{"formula": "non-crystalline InGaZnO4 formed by cooling at 270 kelvin per picosecond", "case": "Ga atom (bonded to 5 O; 2.90 Å from the defect) at interstitial H (charge -1; as a hydroxyl; nearest metals Ga at 2.3 Å, Ga at 2.6 Å, In at 2.9 Å, Ga at 2.9 Å and Zn at 3.0 Å)", "xc": "LAK on r2SCAN geometries", "remark": "such values missed their lab check; a learned potential made the glass; metals trap two of the electrons, and in HSE06 such forms are almost never as stable as charge +1; includes a lasting rearrangement of the glass", "quadrupole interaction constant C_Q of the ⁷¹Ga nucleus [MHz]": 18.9}